Ni3CuAl2 (Cmmm) by r²SCAN => reflectivity at 450 nm 44 %, reflectivity at 550 nm 56 %, reflectivity at 633 nm 61 %, reflectivity at 650 nm 63 %
La4P3O4 (Amm2) by r²SCAN => reflectivity at 450 nm 26 %, reflectivity at 550 nm 22 %, reflectivity at 633 nm 18 %, reflectivity at 650 nm 21 %
CuPtS2 (Pmna) by r²SCAN => reflectivity at 450 nm 30 %, reflectivity at 550 nm 39 %, reflectivity at 633 nm 35 %, reflectivity at 650 nm 34 %
Hf3Au2Zn4 (C2/m) by r²SCAN => reflectivity at 450 nm 50 %, reflectivity at 550 nm 56 %, reflectivity at 633 nm 58 %, reflectivity at 650 nm 57 %
Y5Cu2Bi (I4/mcm) by r²SCAN => reflectivity at 450 nm 34 %, reflectivity at 550 nm 41 %, reflectivity at 633 nm 53 %, reflectivity at 650 nm 54 %
Cu4Zn5Si (C2/m) by r²SCAN => reflectivity at 450 nm 64 %, reflectivity at 550 nm 68 %, reflectivity at 633 nm 70 %, reflectivity at 650 nm 71 %
Ca2Mg3Pt2Sn (Cm) by r²SCAN => reflectivity at 450 nm 48 %, reflectivity at 550 nm 50 %, reflectivity at 633 nm 57 %, reflectivity at 650 nm 59 %
SrZnIn2 (Cmcm) by r²SCAN => reflectivity at 450 nm 65 %, reflectivity at 550 nm 63 %, reflectivity at 633 nm 60 %, reflectivity at 650 nm 59 %
Ag6Au5Ga (C2/m) by r²SCAN => reflectivity at 450 nm 50 %, reflectivity at 550 nm 82 %, reflectivity at 633 nm 88 %, reflectivity at 650 nm 89 %
Zr4NiGa3 (Pmm2) by r²SCAN => reflectivity at 450 nm 42 %, reflectivity at 550 nm 45 %, reflectivity at 633 nm 48 %, reflectivity at 650 nm 48 %
Sr3CaNi (Pm-3m) by r²SCAN => reflectivity at 450 nm 48 %, reflectivity at 550 nm 61 %, reflectivity at 633 nm 65 %, reflectivity at 650 nm 67 %
W2CuP3 (C2/m) by r²SCAN => reflectivity at 450 nm 46 %, reflectivity at 550 nm 47 %, reflectivity at 633 nm 49 %, reflectivity at 650 nm 49 %
Ba2Mg3Ag (R-3m) by r²SCAN => reflectivity at 450 nm 54 %, reflectivity at 550 nm 70 %, reflectivity at 633 nm 72 %, reflectivity at 650 nm 72 %
MnCo5 (P-62m) by r²SCAN => reflectivity at 450 nm 62 %, reflectivity at 550 nm 66 %, reflectivity at 633 nm 66 %, reflectivity at 650 nm 65 %
Y4Pd15Sn (P4/mmm) by r²SCAN => reflectivity at 450 nm 58 %, reflectivity at 550 nm 50 %, reflectivity at 633 nm 49 %, reflectivity at 650 nm 49 %
La3Ge2Cl (Immm) by r²SCAN => reflectivity at 450 nm 38 %, reflectivity at 550 nm 36 %, reflectivity at 633 nm 34 %, reflectivity at 650 nm 34 %
SrMnAsO6 (P312) by r2SCAN+U => reflectivity at 450 nm 13 %, reflectivity at 550 nm 11 %, reflectivity at 633 nm 7 %, reflectivity at 650 nm 7 %
Ba2PdGa3Sn4 (P-4m2) by r²SCAN => reflectivity at 450 nm 56 %, reflectivity at 550 nm 53 %, reflectivity at 633 nm 55 %, reflectivity at 650 nm 56 %
TaAgAu2 (R3m) by r²SCAN => reflectivity at 450 nm 55 %, reflectivity at 550 nm 69 %, reflectivity at 633 nm 73 %, reflectivity at 650 nm 74 %
Sc3MnGa2 (Cmmm) by r²SCAN => reflectivity at 450 nm 47 %, reflectivity at 550 nm 50 %, reflectivity at 633 nm 49 %, reflectivity at 650 nm 49 %
HfNbNiGe2 (C2/m) by r²SCAN => reflectivity at 450 nm 48 %, reflectivity at 550 nm 50 %, reflectivity at 633 nm 50 %, reflectivity at 650 nm 50 %
Ho5In3 (P6_3/mcm) by r²SCAN => reflectivity at 450 nm 45 %, reflectivity at 550 nm 58 %, reflectivity at 633 nm 56 %, reflectivity at 650 nm 55 %
Y3Ru2Hg (P4/mmm) by r²SCAN => reflectivity at 450 nm 39 %, reflectivity at 550 nm 49 %, reflectivity at 633 nm 52 %, reflectivity at 650 nm 52 %
Hf2GaAl (Amm2) by r²SCAN => reflectivity at 450 nm 44 %, reflectivity at 550 nm 46 %, reflectivity at 633 nm 49 %, reflectivity at 650 nm 49 %